Calculated properties

| compound | symmetry | system | functional | result |
|---|---|---|---|---|
| Cs<sub>4</sub>H<sub>2</sub>ClBr | P2/m | at 6 GPa | MN15 | calculated VBM–CBM gap 4.71 eV |
| LiH<sub>4</sub>WNS<sub>4</sub> | I-4 | - | optPBE-vdW | E<sub>f</sub> -0.63 eV atom⁻¹ |